## Na$_2$PtO$_3$ (space group Fddd)
DFT (r2SCAN) results
elastic tensor component C$_{11}$: 172 GPa
elastic tensor component C$_{12}$: 61.0 GPa
elastic tensor component C$_{13}$: 93.2 GPa
elastic tensor component C$_{22}$: 231 GPa
elastic tensor component C$_{23}$: 51.6 GPa
elastic tensor component C$_{33}$: 230 GPa

## CuZnF$_5$ (space group P2$_1$/c)
DFT (r2SCAN) results
elastic tensor component C$_{11}$: 57.1 GPa
elastic tensor component C$_{12}$: 47.0 GPa
elastic tensor component C$_{13}$: 26.0 GPa
elastic tensor component C$_{22}$: 130 GPa
elastic tensor component C$_{23}$: 41.4 GPa
elastic tensor component C$_{33}$: 141 GPa

## MgC$_2$S$_2$O$_6$F$_6$ (space group R-3)
r²SCAN+rVV10 results
elastic tensor component C$_{11}$: 39.6 GPa
elastic tensor component C$_{12}$: -1.6 GPa
elastic tensor component C$_{13}$: 9.4 GPa
elastic tensor component C$_{33}$: 42.5 GPa
elastic tensor component C$_{44}$: 9.7 GPa
elastic tensor component C$_{14}$: 0.6 GPa

## (NH$_4$)$_2$In$_2$B$_2$P$_4$O$_{16}$(OH)$_2$ (space group P-1)
DFT (r2SCAN) results
elastic tensor component C$_{11}$: 113 GPa
elastic tensor component C$_{12}$: 37.1 GPa
elastic tensor component C$_{13}$: 49.8 GPa
elastic tensor component C$_{22}$: 78.5 GPa
elastic tensor component C$_{23}$: 57.2 GPa
elastic tensor component C$_{33}$: 128 GPa

## ZrCo$_2$Ga$_3$ (space group P6/mmm)
DFT (r2SCAN) results
elastic tensor component C$_{11}$: 246 GPa
elastic tensor component C$_{12}$: 99.0 GPa
elastic tensor component C$_{13}$: 87.4 GPa
elastic tensor component C$_{33}$: 320 GPa
elastic tensor component C$_{44}$: 103 GPa

## Pd$_6$CuSn (space group P4/mmm)
DFT (r2SCAN) results
elastic tensor component C$_{11}$: 202 GPa
elastic tensor component C$_{12}$: 145 GPa
elastic tensor component C$_{13}$: 165 GPa
elastic tensor component C$_{33}$: 190 GPa
elastic tensor component C$_{44}$: 75.7 GPa
elastic tensor component C$_{66}$: 47.1 GPa

## Co$_3$PdSb$_8$ (space group P2/m)
DFT (r2SCAN) results
elastic tensor component C$_{44}$: 48.0 GPa
elastic tensor component C$_{55}$: 94.8 GPa
elastic tensor component C$_{66}$: 82.7 GPa
elastic tensor component C$_{15}$: -5.0 GPa
elastic tensor component C$_{25}$: -5.2 GPa
elastic tensor component C$_{35}$: 4.6 GPa

## Ca3Rh2Ge4 (space group C2/m)
DFT (r2SCAN) results
elastic tensor component C$_{11}$: 97.9 GPa
elastic tensor component C$_{12}$: 64.5 GPa
elastic tensor component C$_{13}$: 38.5 GPa
elastic tensor component C$_{22}$: 125 GPa
elastic tensor component C$_{23}$: 44.3 GPa
elastic tensor component C$_{33}$: 150 GPa

## Ni$_2$CoMn$_3$(PO$_4$)$_6$ (space group P1)
r²SCAN+U results
elastic tensor component C$_{44}$: 64.5 GPa
elastic tensor component C$_{55}$: 47.3 GPa
elastic tensor component C$_{66}$: 51.0 GPa
elastic tensor component C$_{14}$: 6.7 GPa
elastic tensor component C$_{15}$: -18.0 GPa
elastic tensor component C$_{16}$: 12.7 GPa

## PtB2S4O16 (space group P-1)
r²SCAN+rVV10 results
elastic tensor component C$_{11}$: 29.0 GPa
elastic tensor component C$_{12}$: 10.2 GPa
elastic tensor component C$_{13}$: 18.1 GPa
elastic tensor component C$_{22}$: 88.8 GPa
elastic tensor component C$_{23}$: 36.3 GPa
elastic tensor component C$_{33}$: 73.4 GPa

## ScRhIrSn (space group I-4m2)
DFT (r2SCAN) results
elastic tensor component C$_{11}$: 285 GPa
elastic tensor component C$_{12}$: 133 GPa
elastic tensor component C$_{13}$: 141 GPa
elastic tensor component C$_{33}$: 280 GPa
elastic tensor component C$_{44}$: 98.2 GPa
elastic tensor component C$_{66}$: 128 GPa

## Mn$_2$Pd$_3$Cu (space group Pmmm)
DFT (r2SCAN) results
elastic tensor component C$_{11}$: 227 GPa
elastic tensor component C$_{12}$: 135 GPa
elastic tensor component C$_{13}$: 80.3 GPa
elastic tensor component C$_{22}$: 196 GPa
elastic tensor component C$_{23}$: 136 GPa
elastic tensor component C$_{33}$: 235 GPa

## BaMnCm$_2$S$_5$ (space group I4/mcm)
DFT (r2SCAN) results
elastic tensor component C$_{11}$: 105 GPa
elastic tensor component C$_{12}$: 49.1 GPa
elastic tensor component C$_{13}$: 38.7 GPa
elastic tensor component C$_{33}$: 116 GPa
elastic tensor component C$_{44}$: 32.3 GPa
elastic tensor component C$_{66}$: 39.9 GPa

## Ba2AuBi2 (space group C2/m)
r²SCAN+rVV10 results
elastic tensor component C$_{11}$: 59.0 GPa
elastic tensor component C$_{12}$: 21.9 GPa
elastic tensor component C$_{13}$: 18.9 GPa
elastic tensor component C$_{22}$: 73.0 GPa
elastic tensor component C$_{23}$: 30.1 GPa
elastic tensor component C$_{33}$: 53.8 GPa

## Sc3Pt2CuIn3 (space group P-62m)
DFT (r2SCAN) results
elastic tensor component C$_{11}$: 199 GPa
elastic tensor component C$_{12}$: 82.7 GPa
elastic tensor component C$_{13}$: 86.8 GPa
elastic tensor component C$_{33}$: 134 GPa
elastic tensor component C$_{44}$: 69.0 GPa

## BaRh$_3$Sn$_2$ (space group P6/mmm)
DFT (r2SCAN) results
elastic tensor component C$_{11}$: 170 GPa
elastic tensor component C$_{12}$: 51.4 GPa
elastic tensor component C$_{13}$: 94.6 GPa
elastic tensor component C$_{33}$: 244 GPa
elastic tensor component C$_{44}$: 68.0 GPa